crystal	space group	system	functional	result	measured
Ba2NiTcO6	Fm-3m, #225	-	DFT-r2SCAN	volume 12.9 Å³/atom	-
KH4BO4	I-4, #82	-	DD-r2SCANH	excess of the least direct gap over the band gap by DD-r2SCANH 0.31 eV	-
Na2ZnGe	P63/mmc	-	DFT-r2SCAN	formation energy -0.20 eV/atom	-
IrSb2	Pa-3, #205	-	DFT-PBE	net magnetic moment 0.00 μB/atom	-
Cs2MnPdCl6	P4/mmm	-	r2SCAN+U+rVV10	formation energy -1.66 eV/atom	-
LiFe2F6	P1, #1	-	r2SCAN+U	calculated least direct gap 0.94 eV	-
layered LiFeO2	R-3m	-	DFT-HSE06	calculated least direct gap 3.70 eV; density 4.33 g/cm³	LiFeO2 (cubic, Fm-3m): density 4.368 g/cm³ (single crystal)
RhRuO4	P21/c, #14	-	DFT-r2SCAN	density 7.13 g/cm³; cohesive energy 4.95 eV/atom; states at Fermi level 0.341 per eV per atom	-
Co3Pt4Ga	P4/mmm, #123	-	DFT-r2SCAN	largest atomic moment 2.21 μB; magnetisation 0.00 T; size of the spin polarisation at Fermi level 0.0 %; lead of parallel spins over the best other order -6 meV per magnetic atom	-
SrNiTi2O6	R3, #146	-	r2SCAN+U	formation energy -2.90 eV/atom	-
KLiZnS2	I-4m2, #119	-	DFT-HSE06	calculated least direct gap 3.78 eV	-
CsGeI2Cl	Cm	-	HSEsol	volume 39.1 Å³/atom	-
Ge5Sb4I10	P-3m1, #164	-	r2SCAN+rVV10	net magnetic moment 0.00 μB/atom	-
Ga2VO4(PO4)	C2	-	r2SCAN+U	shear modulus 18.8 GPa; Young's modulus 36.8 GPa	-
NiBe3Al2	Cmcm, #63	-	PBEsol, fully quasi-harmonic	mean linear thermal expansion at 300 K in the full quasi-harmonic approximation by PBEsol 13.1 10⁻⁶/K	-
Co3Cr2F15	C2/c, #15	transition: Néel	r2SCAN+U linear response	mean-field Néel temperature by linear response 407 K; Curie-Weiss temperature by linear response -309 K; magnon bandwidth by linear response 60 meV; magnon speed by linear response 13.3 km/s	-